Computed values

## otherwise H-passivated (110) surface of Si, band of the bend of GeH bonded to Ge and two Si (2 modes per cell) at the reacting site after the step SiH2Cl2(g) → SiHCl2* + H* (at two bonded surface atoms (bare Ge and bare Ge)), 1.3 nm² supercell
rev-vdW-DF2 results
remark: the product may have lower forms
harmonic vibrational frequency (intensity-weighted average): 557 cm⁻¹

## alpha-quartz SiO2 [P3221], C on Si's site next to S on O's site, charge 0, C1 symmetry, local vibrational mode: the highest of 3, in a phonon gap
r2SCAN results
remark: its lab check passed, but had no case like this
ν_harm: 1001 cm⁻¹
harmonic frequency with ¹³C substituted for ¹²C at the defect C atom: 986 cm⁻¹